Simulation summary

| Crystal | Space group | Case | Method | Remark | Result |
|---|---|---|---|---|---|
| Mo1 N1 Ta1 | P4/nmm, tetragonal | after r2SCAN structural relaxation | HSE06 + Boltzmann transport with a constant mean free path | the same calculation in r2SCAN missed its lab check; the lattice has imaginary phonons at 295 K in one or more functionals; so anisotropic that a polycrystal's value can lie far from the mean | ordinary weak-field Hall coefficient at 295 K (negative if electron-like) (field along a) -3.35 ×10⁻¹⁰ m³/C; ordinary weak-field Hall coefficient at 295 K (negative if electron-like) (field along c) -1.51 ×10⁻¹⁰ m³/C; ordinary weak-field Hall coefficient at 295 K (negative if electron-like) (averaged over directions) -2.74 ×10⁻¹⁰ m³/C |
| clean TiN(100) | - | reaction BuCCH → C6H9* + H* (by C-H scission, on the surface's metal atoms; BuCCH = 1-hexyne), A = 1.16 nm², P = 10 Pa | transition-state theory on optB88-vdW//r²SCAN+rVV10 | r2SCAN+rVV10 missed its lab check on sticking probabilities; assumes that the H is carried off | log10 of the net rate per site in s⁻¹, ignoring competing reactions (150 °C) -1.3; log10 of the net rate per site in s⁻¹, ignoring competing reactions (250 °C) -1.2; log10 of the net rate per site in s⁻¹, ignoring competing reactions (350 °C) -1.1; log10 of the net rate per site in s⁻¹, ignoring competing reactions (450 °C) -1.0 |